- amorphous HfO2 with 6.7 F per nm², reaction MoCl5 → MoCl4* + Cl*, 1.19 nm² cell, gas at 10 Pa: transition-state theory on HSE06-D3(BJ)//r2SCAN+rVV10 (remark: r2SCAN+rVV10 missed its lab check on sticking probabilities; a lower path may exist; one patch of a glass that a learned potential made; the product can fall back, so it assumes a further step that takes 1 s; the slab has a lower form) lg(r_net / s⁻¹) per site, competing pathways excluded, T = 150 °C 4.2, lg(r_net / s⁻¹) per site, competing pathways excluded, T = 250 °C 4.1, lg(r_net / s⁻¹) per site, competing pathways excluded, T = 350 °C 4.1, lg(r_net / s⁻¹) per site, competing pathways excluded, T = 450 °C 3.1
- bare Cu(111), reaction Ru(EtCp)2 → C14H17Ru* + H* (by C-H scission; Ru(EtCp)2 = bis(ethylcyclopentadienyl)ruthenium) at a full inhibitor layer of p-toluidine (bound by toluidine → C7H8N* + ½ H2; 4.0 per nm²), less one molecule per cell,, 1.48 nm² cell, gas at 10 Pa: transition-state theory on optB88-vdW//r2SCAN+rVV10 (remark: not checked against measurements; an unconfirmed saddle; assumes that the H is carried off; the inhibitors move aside, over an unknown barrier; with estimated vibrations) lg(r_net / s⁻¹) per site, competing pathways excluded, T = 150 °C -0.3, lg(r_net / s⁻¹) per site, competing pathways excluded, T = 250 °C -0.4, lg(r_net / s⁻¹) per site, competing pathways excluded, T = 350 °C -0.4
- Si(100)-(2×1):H with one H per dimer atom, reaction Si-H* + SnCl4 → Si-SnCl3* + HCl, 1.18 nm² periodic slab, gas held at 10 Pa: transition-state theory on r2SCAN+rVV10 (remark: this method missed its lab check on sticking probabilities; an approximate top, which may be no true saddle) lg(r_net / s⁻¹) per site, competing pathways excluded, T = 150 °C -9.2, lg(r_net / s⁻¹) per site, competing pathways excluded, T = 250 °C -7.3, lg(r_net / s⁻¹) per site, competing pathways excluded, T = 350 °C -6.0, lg(r_net / s⁻¹) per site, competing pathways excluded, T = 450 °C -5.0
- bare Mo(110), reaction [C4H9O3P]H* + MoF6 → [C4H9O3P]MoF5* + HF at a full inhibitor layer of butylphosphonic acid (bound by BuPO3H2 → PC4H10O3* + ½ H2; 5.9 per nm²), less one molecule per cell,, 1.54 nm² cell, gas at 10 Pa: transition-state theory on optB88-vdW//r2SCAN+rVV10 (remark: not checked against measurements; each molecule is taken to wait as the bound ion; from a constrained structure, not a true saddle; the adsorbed precursor is ionized, so this holds only at about one per cell; the reference layer relaxed to a lower form; the top may be a constrained point on the way into the layer; with estimated vibrations) lg(r_net / s⁻¹) per site, competing pathways excluded, T = 250 °C -3.6, lg(r_net / s⁻¹) per site, competing pathways excluded, T = 400 °C -0.1, lg(r_net / s⁻¹) per site, competing pathways excluded, T = 550 °C 1.9
- methylated amorphous SiO2 (a model of SiOCH), with 2.8 Si-CH3 and 1.4 OH per nm², carrying the product of O-H* + Mo(PhEt)2 → O-Mo(PhEt)(PhEt·H)*, reaction Mo(PhEt)(PhEt·H)* + H2 → MoH(PhEt)(PhEt·H)* + H* (with that H on an atom that held the fragment), 1.45 nm² periodic slab, gas held at 10 Pa: transition-state theory on HSE06-D3(BJ)//r2SCAN+rVV10 (remark: not checked against measurements; a by-product's leaving isn't counted; a lower path may exist; a product has no bond to the surface, and might desorb; one patch of a glass that a learned potential made; other bonds change too; the precursor's own reaction is doubtful; the product can fall back, so it assumes a further step that takes 1 s; the slab may have a lower form; with estimated vibrations) lg(r_net / s⁻¹) per site, competing pathways excluded, T = 150 °C -10.3, lg(r_net / s⁻¹) per site, competing pathways excluded, T = 250 °C -8.9, lg(r_net / s⁻¹) per site, competing pathways excluded, T = 350 °C -9.3, lg(r_net / s⁻¹) per site, competing pathways excluded, T = 450 °C -9.7
- W(110) (clean surface), reaction Mo(C6H6)2 → C12H11Mo* + H* (by C-H scission) at a full inhibitor layer of butanethiol (bound by BuSH → C4H9S* + ½ H2; 6.1 per nm²), 1.48 nm² periodic slab, gas held at 10 Pa: transition-state theory on rev-vdW-DF2//r2SCAN+rVV10 (remark: not checked against measurements; a structure isn't fully relaxed; from a constrained structure, not a true saddle; the final products' energy is unknown; the inhibitors move aside, over an unknown barrier; with estimated vibrations) lg(r_net / s⁻¹) per site, competing pathways excluded, T = 150 °C -73.9, lg(r_net / s⁻¹) per site, competing pathways excluded, T = 250 °C -59.9, lg(r_net / s⁻¹) per site, competing pathways excluded, T = 350 °C -50.3
- disordered RuO2 adlayer on Ru(0001) with surface OH coverage of 3.8 per nm² (model of native RuOx on Ru), reaction O-H* + CoCp2 → O-Co(C5H5)* + CpH (CoCp2 = bis(cyclopentadienyl)cobalt), 1.57 nm² periodic slab, gas held at 10 Pa: transition-state theory on r2SCAN+rVV10 (remark: this method missed its lab check on sticking probabilities; an upper limit; crowded by its periodic images; one patch of a glass that a learned potential made; the adsorbed molecule is an ion) lg(r_net / s⁻¹) per site, competing pathways excluded, T = 150 °C -11.7, lg(r_net / s⁻¹) per site, competing pathways excluded, T = 250 °C -6.9, lg(r_net / s⁻¹) per site, competing pathways excluded, T = 350 °C -3.7, lg(r_net / s⁻¹) per site, competing pathways excluded, T = 450 °C -1.5
- bare TiN(100) slab, reaction [C7H6O]* + Ru(tmm)(CO)3 → [C7H6O]Ru(tmm)(CO)2* + CO (Ru(tmm)(CO)3 = tricarbonyl(trimethylenemethane)ruthenium) at a full inhibitor layer of benzaldehyde (bound by benzaldehyde → benzaldehyde*; 2.2 per nm²), less one molecule per cell,, 1.78 nm² periodic slab, gas held at 10 Pa: transition-state theory on r2SCAN+rVV10 (remark: not checked against measurements; from a constrained structure, not a true saddle; the separated products may be too high; with estimated vibrations) lg(r_net / s⁻¹) per site, competing pathways excluded, T = 150 °C -8.0, lg(r_net / s⁻¹) per site, competing pathways excluded, T = 250 °C -6.9, lg(r_net / s⁻¹) per site, competing pathways excluded, T = 350 °C -6.2
- Ru(0001) (clean surface), reaction Ru(tmm)(CO)3 → C7H5O3Ru* + H* (by C-H scission; Ru(tmm)(CO)3 = tricarbonyl(trimethylenemethane)ruthenium) at a full inhibitor layer of 1,2-ethanedithiol (bound by ethanedithiol → C2H5S2* + ½ H2; 3.2 per nm²), 1.57 nm² periodic slab, gas held at 10 Pa: transition-state theory on rev-vdW-DF2//r2SCAN+rVV10 (remark: not checked against measurements; assumes that the H is carried off; with estimated vibrations) lg(r_net / s⁻¹) per site, competing pathways excluded, T = 150 °C -10.5, lg(r_net / s⁻¹) per site, competing pathways excluded, T = 250 °C -8.7, lg(r_net / s⁻¹) per site, competing pathways excluded, T = 350 °C -7.5
- amorphous Si2N2O substrate exposing 1.7 NH2, 3.4 OH and 3.4 NH sites per square nanometer, reaction N-H* + Ru(EtCp)2 → N-Ru(EtCp)* + EtCpH (Ru(EtCp)2 = bis(ethylcyclopentadienyl)ruthenium) at a full inhibitor layer of (dimethylamino)trimethylsilane (bound by SiMe3(NMe2) + H* → SiC3H9* + C2H7N; 2.5 per nm²), 1.18 nm² periodic slab, gas held at 10 Pa: transition-state theory on ωB97M-V//r2SCAN+rVV10 (remark: not checked against measurements; a higher saddle may lie on the way; from a constrained structure, not a true saddle; its edge-sharing tetrahedra may be unusually reactive; one patch of a glass that a learned potential made; the slab has a lower form; with estimated vibrations) lg(r_net / s⁻¹) per site, competing pathways excluded, T = 150 °C -34.8, lg(r_net / s⁻¹) per site, competing pathways excluded, T = 250 °C -28.5, lg(r_net / s⁻¹) per site, competing pathways excluded, T = 350 °C -24.1
- β-Si3N4(0001) with 6.0 OH and 6.0 NH per nm², carrying the product of Ru(chd)(CO)3 → Ru(chd)(CO)2* + CO, reaction Ru(chd)(CO)2* + H2 → RuH(CO)2(chd·H)* (and then RuC8H10O2 leaves to the gas), 1.50 nm² periodic slab, gas held at 10 Pa: transition-state theory on rev-vdW-DF2//r2SCAN+rVV10 (remark: not checked against measurements; a higher saddle may lie on the way; a lower path may exist; an unconfirmed saddle; an upper limit; the adsorbed and transition states count from slightly different forms of the surface; the reference surface relaxed to a lower form; the saddle may be that of another motion; the slab has a lower form; with estimated vibrations) lg(r_net / s⁻¹) per site, competing pathways excluded, T = 150 °C -8.4, lg(r_net / s⁻¹) per site, competing pathways excluded, T = 250 °C -6.2, lg(r_net / s⁻¹) per site, competing pathways excluded, T = 350 °C -4.7, lg(r_net / s⁻¹) per site, competing pathways excluded, T = 450 °C -3.6
- a-Al2O3/O-Ru(EtCp)* with 7.2 OH nm⁻², formed via O-H* + Ru(EtCp)(NC4H4) → O-Ru(EtCp)* + pyrrole, reaction Ru(EtCp)* + H2 → RuH* + EtCpH, 1.11 nm² periodic slab, gas held at 10 Pa: transition-state theory on r2SCAN+rVV10 (remark: not checked against measurements; from a constrained structure, not a true saddle; one patch of a glass that a learned potential made; the precursor's own reaction is doubtful; the reference surface relaxed to a lower form; the slab has a lower form; with estimated vibrations) lg(r_net / s⁻¹) per site, competing pathways excluded, T = 150 °C -37.0, lg(r_net / s⁻¹) per site, competing pathways excluded, T = 250 °C -28.4, lg(r_net / s⁻¹) per site, competing pathways excluded, T = 350 °C -22.7, lg(r_net / s⁻¹) per site, competing pathways excluded, T = 450 °C -18.5
- (0001)-oriented wurtzite ZnO with a hydroxyl-terminated surface carrying 5.6 bridged OH groups/nm², reaction [C4H9S]* + HfCl4 → Cl* + [C4H9S]HfCl3* at a full inhibitor layer of butanethiol (bound by BuSH + OH* → C4H9S* + H2O; 5.5 per nm²), 1.44 nm² periodic slab, gas held at 10 Pa: transition-state theory on rev-vdW-DF2//r2SCAN+rVV10 (remark: not checked against measurements; from a constrained structure, not a true saddle; in the adsorbed product the ligand only bridges to the surface; other bonds change too; the polar slab has an unscreened field; the product can fall back, so it assumes a further step that takes 1 s; the top may be a constrained point on the way into the layer; the top of the way in, as none of the reaction's own was located; with estimated vibrations) lg(r_net / s⁻¹) per site, competing pathways excluded, T = 150 °C -28.2, lg(r_net / s⁻¹) per site, competing pathways excluded, T = 250 °C -24.0, lg(r_net / s⁻¹) per site, competing pathways excluded, T = 350 °C -22.2
- amorphous InGaZnO4 with 6.9 OH per nm², reaction O-H* + Hf(MeCp)2Me(OMe) → O-Hf(MeCp)2Me* + MeOH (Hf(MeCp)2Me(OMe) = methoxo(methyl)bis(methylcyclopentadienyl)hafnium), 1.16 nm² cell, gas at 10 Pa: transition-state theory on ωB97M-V//r2SCAN+rVV10 (remark: r2SCAN+rVV10 missed its lab check on sticking probabilities; one patch of a glass that a learned potential made; the slab has a lower form; with estimated vibrations) lg(r_net / s⁻¹) per site, competing pathways excluded, T = 150 °C 4.1, lg(r_net / s⁻¹) per site, competing pathways excluded, T = 250 °C 4.1, lg(r_net / s⁻¹) per site, competing pathways excluded, T = 350 °C 3.6, lg(r_net / s⁻¹) per site, competing pathways excluded, T = 450 °C 2.7